Calculated properties

ZnAl2S4 (zinc thioaluminate) [I-4] by r²SCAN => highest vibration at Γ, without the longitudinal shift 449 cm⁻¹, strongest Raman line between 120 and 400 cm⁻¹ 229 cm⁻¹, scattering efficiency of the strongest Raman line between 120 and 400 cm⁻¹ 550.2 10⁻⁹ per cm and steradian, scattering efficiency of all the Raman lines between 120 and 400 cm⁻¹, longitudinal ones aside 733.6 10⁻⁹ per cm and steradian, share of the strongest Raman line between 120 and 400 cm⁻¹ in the spectrum's area 74 %
beta-zirconium nitride iodide by derived from perturbation theory for the dielectric response (r2SCAN) => largest principal refractive index 2.69, largest principal Born charge of Zr 4.87 e
strontium bismuth oxide SrBiO3 [R3] by r²SCAN (remark: without LO-TO splitting) => top optical phonon 533 cm⁻¹
ZnBr3Cl [C2/c] by r2SCAN+rVV10 => volume 31 Å³ per atom
intermetallic CaGa2 [P6_3/mmc] by phonons alone in r2SCAN, at 300 K => mean free path of electrons at 300 K in r2SCAN 31.9 nm
intermetallic LaYAg2 [Fm-3m] by r²SCAN => energy of formation -0.3 eV per atom
BaSrNH [R-3m] by r2SCAN+rVV10 => net moment 0.0 μB per atom
triclinic strontium pyrovanadate by r²SCAN => electronic permittivity 3.42, lowest optical vibration 46 cm⁻¹, highest vibration at Γ, with the longitudinal shift 970 cm⁻¹, polar coupling factor 1/ε∞ − 1/ε0 0.197
lead indium iodide Pb2InI5 [I4/mcm] by r2SCAN+rVV10 => density-of-states mass of the electrons 1.00 mₑ, electron mass in the lightest direction 0.31 mₑ, electron mass in the heaviest direction 35.3 mₑ, electrons' distance to the next band at their edge 0.61 eV, density-of-states mass of the holes 1.19 mₑ, hole mass in the lightest direction 0.78 mₑ
intermetallic La3Pt2 [R-3] by r²SCAN => volume 28 Å³ per atom
scandium chromium carbide ScCrC2 [P6_3/mmc] by r2SCAN+rVV10 => net moment 0.0 μB per atom
BiCuSeCl2 [Cmcm] by r2SCAN+D4 => density 6.14 g/cm³, energy above competing phases 40 meV/atom